BaIrRhO6 (barium iridium rhodium oxide) (space group P312); HISS (remark: doubtful); calculated electronic band gap 0.8 eV
ZrMoGe2Si2 (space group C2/m); PET-OMAD-S (machine-learned potential); min. optical phonon freq. at Γ (imag. as negative) 149.8 1/cm
Nb6WAl intermetallic (space group Pm-3); PET-MAD-S 1.6 (machine-learned potential); average volume per atom 18 Å^3/atom
ThCr2Si2-type LaNi2As2, -1.5% biaxial strain in the (001) plane; DFT-PBEsol (remark: without LO-TO splitting); top zone-centre optical mode 254 1/cm